Computed values

When Ac4AuO7 (space group C2/m) is calculated with r2SCAN, the computed band gap with spin-orbit coupling is 0.00 eV.
We ran HSE06 on Hf3Te4S2 (space group P3m1) and found that its computed band gap with spin-orbit coupling is 0.00 eV.
When La8Bi3SbTe4 (space group R-3m) is calculated with r²SCAN+rVV10, the computed band gap with spin-orbit coupling is 0.00 eV.
We ran r2SCAN on Mg2Pd3Au4 (space group C2/m) and found that its computed band gap with spin-orbit coupling is 0.00 eV.
We ran r2SCAN on Sr2RhIr (space group Amm2) and found that its computed band gap with spin-orbit coupling is 0.00 eV.
We ran r2SCAN on U3Fe4Ge4 (space group Immm) and found that its computed band gap with spin-orbit coupling is 0.00 eV.
When CsCuUS4 (space group P21/m) is calculated with r²SCAN+rVV10, the computed band gap with spin-orbit coupling is 0.00 eV.
We ran r2SCAN on LaTaNbRu2 (space group I-4m2) and found that its computed band gap with spin-orbit coupling is 0.00 eV.
We ran HSE06 on Pt2Te3S (space group C2/m) and found that its computed band gap with spin-orbit coupling is 0.00 eV.
When LiIrSb (space group P4/nmm) is calculated with r2SCAN, the computed band gap with spin-orbit coupling is 0.00 eV.
We ran r2SCAN on Y7Ir2S2 (space group Imm2) and found that its computed band gap with spin-orbit coupling is 0.00 eV.
We ran r2SCAN on HfRhPdCu (space group F-43m) and found that its computed band gap with spin-orbit coupling is 0.00 eV.
We ran HSE06 on Sc4GeTe3 (space group Cmmm) and found that its computed band gap with spin-orbit coupling is 0.00 eV.
When Mg2Sn2Bi (space group P21/m) is calculated with HSE06, the computed band gap with spin-orbit coupling is 0.00 eV.
When CaSn2Bi2 (space group R-3m) is calculated with HSE06, the computed band gap with spin-orbit coupling is 0.00 eV.
We ran r2SCAN on Ba2Ir3InSn4 (space group P-4m2) and found that its computed band gap with spin-orbit coupling is 0.00 eV.
When Ca2In8Bi (space group P4/mmm) is calculated with r2SCAN, the computed band gap with spin-orbit coupling is 0.00 eV.
We ran r2SCAN on BaIn3Sn2 (space group C2/m) and found that its computed band gap with spin-orbit coupling is 0.00 eV.
We ran r2SCAN on ZrTiIr (space group Pnma) and found that its computed band gap with spin-orbit coupling is 0.00 eV.
When Ti2TaAuC (space group P4/mmm) is calculated with r2SCAN, the computed band gap with spin-orbit coupling is 0.00 eV.
When UHTeI (space group R3m) is calculated with r²SCAN+rVV10, the computed band gap with spin-orbit coupling is 0.00 eV.
When Ca2Sc3Sb4 (space group P21/c) is calculated with r²SCAN+rVV10, the computed band gap with spin-orbit coupling is 0.00 eV.
When Sr4NTe2 (space group I4/mmm) is calculated with r²SCAN+rVV10, the computed band gap with spin-orbit coupling is 0.00 eV.
When Ta4W3 (space group Cm) is calculated with r2SCAN, the computed band gap with spin-orbit coupling is 0.00 eV.
We ran r²SCAN+U on Sr2FeHfO6 (space group C2/m) and found that its computed band gap with spin-orbit coupling is 0.00 eV.
When Hg2TeS (space group I-42d) is calculated with HSE06, the computed band gap with spin-orbit coupling is 0.00 eV.
When Ba3ZnTe2O9 (space group P-3m1) is calculated with HSE06, the computed band gap with spin-orbit coupling is 0.00 eV.
When ScHfSb (space group I4/mmm) is calculated with r2SCAN, the computed band gap with spin-orbit coupling is 0.00 eV.
We ran r2SCAN on CoIrSi (space group P4/nmm) and found that its computed band gap with spin-orbit coupling is 0.00 eV.
We ran r2SCAN on LaCu2Sn2 (space group C2/m) and found that its computed band gap with spin-orbit coupling is 0.00 eV.
When BaIrAl2 (space group R-3m) is calculated with r2SCAN, the computed band gap with spin-orbit coupling is 0.00 eV.
We ran r2SCAN on Pt5S4 (space group P21/c) and found that its computed band gap with spin-orbit coupling is 0.00 eV.